Simulation summary

formula & space group & method & result \\
\hline
LiH3F4 & R-3c & HSE06 & theoretical smallest valence-to-conduction band separation at the same k-point 10.34 eV; theoretical E$_{g}$^SOC 10.34 eV \\
La$_{6}$Cs$_{2}$N$_{2}$Te$_{7}$ & C2/m, #12 & r2SCAN+rVV10 & mean atomic volume 37.3 Å³/atom \\
Zr$_{2}$MgSe$_{4}$ & P2/m, #10 & r2SCAN & Drude plasma energy ħΩ_p 3.36 eV; root-mean-square Fermi velocity 5.00 ×10⁵ m/s; ρ$_{0}$ × λ 23.3 ×10⁻¹⁶ Ω m²; smallest principal plasma frequency 1.26 eV; largest principal plasma frequency 4.48 eV; resistivity × MFP along the best axis 13.9 ×10⁻¹⁶ Ω m² \\
CsCrP2O2Se5 & P1 & r2SCAN+rVV10 & formation energy per atom -0.92 eV atom⁻¹ \\
CsCl-type TlLa & Pm-3m, #221 & r2SCAN & number of electrons in occupied 5d states per La atom 2.1; lanthanum 5d band centre (filled states only, Fermi level at zero) -1.71 eV; number of electrons in occupied 4f states per La atom 0.1; lanthanum 4f band centre (filled states only, Fermi level at zero) -1.07 eV; number of electrons in occupied 6s states per Tl atom 1.4; thallium 6s band centre (filled states only, Fermi level at zero) -6.59 eV \\
C2H10CeCl3O3 & P-1 & r2SCAN+rVV10 & ΔE to next VB (same spin) 0.01 eV; magnitude of the VBM offset between spin channels 2.68 eV \\
GaCrRu$_{2}$ & P4/mmm, #123 & r2SCAN & average Bader volume of Ru 16.3 Å3; average Bader volume of Cr 9.4 Å3; average Bader volume of Ga 10.9 Å3 \\
InLaRb$_{2}$Br$_{6}$ & P2$_{1}$/c, #14 & r2SCAN+rVV10 & formation energy per atom -1.84 eV atom⁻¹ \\
InTlO$_{3}$ & R-3, #148 & r2SCAN & ⟨q$_{Bader}$⟩(Tl) 1.60 e; ⟨q$_{Bader}$⟩(In) 1.95 e; ⟨q$_{Bader}$⟩(O) -1.19 e \\
PtFe$_{2}$W & P4/mmm, #123 & r2SCAN+SOC & magnetocrystalline anisotropy constant -8.45 MJ/m³; magnetocrystalline anisotropy energy -1.4 meV per magnetic atom \\
AgYSrS$_{3}$ & Pnma, #62 & r2SCAN & distance between the nearest silver and sulfur atoms 2.48 Å; distance between the nearest yttrium and sulfur atoms 2.77 Å; distance between the nearest strontium and sulfur atoms 2.98 Å \\
InAuPdLa & R3m, #160 & r2SCAN & spectral extent of optical hyperbolicity 0.00 eV; average interband contribution to Im(ε) in the 800–2500 nm range 32 \\